Calculated properties

crystal, case, theory, remark, result
pristine NiAl(110), "Cl atom (bonded to Al and 2 Ni of the surface) of adsorbed atomic Cl, 1.08 nm⁻² coverage", r2SCAN+rVV10, -, bond length Cl-Al (to the surface) 2.31 Å; bond length Cl-Ni (to the surface) 2.46 Å; height above the adsorbate-free surface's top heavy atom 1.7 Å
"surface of dried amorphous SiO2, with exposed Si atoms under strain and 1.4 free OH per square nanometre", "Cl atom (bonded to Al, and to Si of the surface) of intact adsorbed AlMe2Cl, 0.69 nm⁻² coverage", r2SCAN+rVV10, "one small patch, and a learned potential made the glass; the surface is metastable, as it has a lower form; at best metastable, as a reacted form is lower", bond length Cl-Al 2.34 Å; bond length Cl-Si (to the surface) 2.19 Å; height above the adsorbate-free surface's top heavy atom 0.5 Å